Simulation summary

* SrLi2AsH in Cmcm, #63, (100) surface, 6.3 Å thick: SCAN ionization energy 4.0 eV
* cesium thallium manganese chloride Cs2TlMnCl6 in Fm-3m, #225, (110) surface, 7.5 Å thick: r2SCAN ionization energy 6.0 eV
* rubidium beryllium chloride RbBeCl3 in Cmc2_1, #36, (010) surface, 13.7 Å thick: MS2 ionization energy 7.0 eV
* ZrHf2S2Se4, neutral missing hafnium atom (v_Hf) in a sheet, supercell of 27 atoms: TASK (remark: doubtful: the cell, or its vacuum, may be too small for this result) ionization energy 6.3 eV
* La2Se3 in R-3c, (0001) surface, 13.0 Å film: HSE06 ionization energy 7.3 eV
* SrBaNCl in R3m, #160, (11-20) surface, 7.9 Å thick: PBEsol ionization energy 2.4 eV
* AcCN2F in P2_1/m, #11, (010) surface, 6.2 Å thick: r2SCAN+SOC ionization energy 4.9 eV
* MgK2GeS4 in I-42m, #121, (100) surface, 11.4 Å thick: PBEsol ionization energy 6.1 eV
* copper zirconium fluoride Cu2ZrF8 in I422, #97, (101) surface, 4.7 Å thick: HISS ionization energy 10.1 eV
* Cs2PoCl2Br4 in I4/mmm, #139, (101) surface, 12.5 Å thick: SCAN+rVV10 ionization energy 6.6 eV
* barium zinc oxide BaZnO2 in Pna2_1, #33, (100) surface, 12.6 Å thick: PBEsol ionization energy 2.9 eV
* francium potassium hydride FrK2H3 in P-3m1, #164, (11-20) surface, 8.3 Å thick: mTASK ionization energy 3.5 eV
* InNbO3 in R-3, sheet, 2 layers: mBEEF ionization energy 4.6 eV
* MgRb2HF3, (100) slab, ~10 Å thick ({100} of the parent tetragonal lattice), outermost Rb replaced by K: HSE06 ionization energy 5.6 eV
* ThNF in R-3m, #166, (10-10) surface, 5.7 Å thick: HSE06 ionization energy 4.5 eV
* rutile HfO2, (001) surface, 6.4 Å thick: PBEsol ionization energy 6.5 eV
* radium calcium tungsten oxide Ra2CaWO6 in Fm-3m, #225, (110) surface, 12.0 Å thick: MS0 ionization energy 5.1 eV
* Ga4NP2As in P3m1, (11-20) surface, 7.4 Å film: HSE06 ionization energy 5.6 eV
* calcium gold antimonide CaAuSb, (10-10) slab, thickness ~8 Å, Ag replacing the outermost Au atoms: HSE06 ionization energy 4.3 eV
* InAl3P4 in Cm, (010) surface, 9.8 Å film: r2SCAN+D4 ionization energy 5.8 eV
* Bi5Sb7, (010) film, about 13 Å thick ({11-20} on the underlying hexagonal axes), with P for the outermost Sb: HSE06 ionization energy 4.8 eV
* BiAlTe3 in P21/m, (010) surface, 12.4 Å film: PBEsol ionization energy 5.1 eV
* CuSnSbSe3 in P21/m, (010) surface, 6.0 Å film: HSE06 ionization energy 5.3 eV
* RhCs2F4Cl2 in I4/mmm, #139, (100) surface, 6.9 Å thick: r2SCAN ionization energy 6.7 eV
* AuLa2P2O in C2/m, #12, (110) surface, 8.0 Å thick: MS1 ionization energy 2.9 eV
* CoLuO3 perovskite in Pnma, #62, (100) surface, 5.4 Å thick: HSE06 ionization energy 6.6 eV
* Zn2CdSe2Te in P3m1, #156, (11-20) surface, 8.4 Å thick: r2SCAN ionization energy 5.8 eV
* barium copper cobalt fluoride BaCuCoF6 in C2, #5, (100) surface, 5.6 Å thick: HISS ionization energy 7.8 eV
* KGeF3, (100) film, about 14 Å thick (on the ordered crystal's own axes), with Cs for the outermost K: r2SCAN ionization energy 4.5 eV
* NbLaNaKO5 in P4/nmm, #129, (100) surface, 11.5 Å thick: r2SCAN+rVV10 ionization energy 4.7 eV
* magnesium mercury zinc telluride MgHg3ZnTe5 in R3m, #160, (11-20) surface, 4.5 Å thick: r2SCAN+D3(BJ) ionization energy 5.4 eV
* sodium rhodium sulfide NaRhS2 in P-3m1, #164, (11-20) surface, 10.8 Å thick: BEEF-vdW ionization energy 5.0 eV